cubic Ti4Ag4Cu4AlGa3 (space group #215) by TM (remark: doubtful: it includes the strain energy of another functional's geometry) -> energy of mixing from TiAgCuAl and TiAgCuGa in the F-43m structure 0.024 meV/atom
tetragonal Ti2Ag2Cu2AlGa (space group #115) by GGA-PBEsol (remark: doubtful: the cell and its end members may not have kept one structure) -> energy of mixing from TiAgCuAl and TiAgCuGa in the F-43m structure -2.068 meV/atom